{"formula": "product complex for the gas-phase ligand-exchange reaction TaH3F2 + SiH4 → TaH4F + SiH3F", "case": "spin-zero state", "xc": "ωB97M-V//ωB97X-D3(BJ)", "remark": "not checked against measurements", "enthalpy relative to the separated reactants at 298 K [kJ/mol]": 41.9}
{"formula": "product complex of the gas-phase abstraction Rh(MeCp)(chd) + F → Rh(cyclo[CH2CHCHCHCHCH])(MeCp) + HF", "case": "doublet; chd: 1,3-cyclohexadiene", "xc": "r2SCAN-D4//ωB97X-D3(BJ)", "remark": "not checked against measurements", "enthalpy relative to the separated reactants at 298 K [kJ/mol]": -256.0}
{"formula": "reactant complex of the gas-phase oxidative addition MoHCp(CO)2 + HI → MoH2CpI(CO)2", "case": "spin-zero state", "xc": "PW6B95-D3(BJ)//ωB97X-D3(BJ)", "remark": "not checked against measurements", "enthalpy relative to the separated reactants at 298 K [kJ/mol]": -81.0}
{"formula": "intermediate of the gas-phase reaction CoCp(CO)2 + SiF(OSiH3)3 → CoF(CO)2 + Si(OSiH3)3(cyclo[CHCHCHCHCH])", "case": "singlet, with both the old and the new bonds; second reactant: a molecular model of a fluoride; surface modeled: silica", "xc": "ωB97M-V//ωB97X-D3(BJ)", "remark": "not checked against measurements", "enthalpy relative to the separated reactants at 298 K [kJ/mol]": 188.6}
{"formula": "the reactant complex of the gas-phase reaction WCl5 + Si(OSiH3)3 → WCl4 + SiCl(OSiH3)3", "case": "triplet; second reactant: a molecular model of an E′ centre, which is a threefold Si with an unpaired electron; surface modeled: silica", "xc": "PW6B95-D3(BJ)//ωB97X-D3(BJ)", "remark": "not checked against measurements; strong spin-orbit coupling is left out", "enthalpy relative to the separated reactants at 298 K [kJ/mol]": -65.0}
{"formula": "product complex of the gas-phase ligand exchange MoO2F2 + Al(N(CH3)2)3 → MoO2(N(CH3)2)F + Al(N(CH3)2)2F", "case": "spin-zero state", "xc": "PBE0-D3(BJ)//ωB97X-D3(BJ)", "remark": "not checked against measurements", "enthalpy relative to the separated reactants at 298 K [kJ/mol]": -267.3}
{"formula": "reactant complex of the gas-phase oxidative addition MoCp2 + GeH4 → MoH(GeH3)Cp2", "case": "multiplicity = 3", "xc": "PW6B95-D3(BJ)//ωB97X-D3(BJ)", "remark": "not checked against measurements", "enthalpy relative to the separated reactants at 298 K [kJ/mol]": -12.6}
{"formula": "reactant complex of the gas-phase protolysis Sc(N(CH3)2)3 + HI → Sc(N(CH3)2)2I + HN(CH3)2", "case": "spin-zero state", "xc": "r2SCAN-D4//ωB97X-D3(BJ)", "remark": "not checked against measurements", "enthalpy relative to the separated reactants at 298 K [kJ/mol]": -43.7}
{"formula": "reactant complex (RC) for the ligand-exchange reaction Nb(CH3)3Cl2 + SiH3N(CH3)2 → Nb(N(CH3)2)(CH3)3Cl + SiH3Cl in the gas phase", "case": "spin-zero state", "xc": "r2SCAN-D4//ωB97X-D3(BJ)", "remark": "not checked against measurements", "enthalpy relative to the separated reactants at 298 K [kJ/mol]": 1.4}
{"formula": "an intermediate of the gas-phase silylation IrCl(CO)3 + Si2Cl6 → Ir(SiCl3)(CO)3 + SiCl4", "case": "singlet, whose only reacting bonds are the old Ir-Cl and the new Ir-Si", "xc": "PBE0-D3(BJ)//ωB97X-D3(BJ)", "remark": "not checked against measurements", "enthalpy relative to the separated reactants at 298 K [kJ/mol]": -109.6}
{"formula": "product complex of the gas-phase protolysis MnCp2 + HCOOH → Mn(HCOO)Cp + CpH", "case": "sextet", "xc": "r2SCAN-D4//ωB97X-D3(BJ)", "remark": "not checked against measurements; a ground state's spin is unsure", "enthalpy relative to the separated reactants at 298 K [kJ/mol]": -76.4}
{"formula": "the product complex of the gas-phase protolysis MoH3Cl2 + H2 → MoH4Cl + HCl", "case": "doublet", "xc": "r2SCAN-D4//ωB97X-D3(BJ)", "remark": "not checked against measurements", "enthalpy relative to the separated reactants at 298 K [kJ/mol]": 116.9}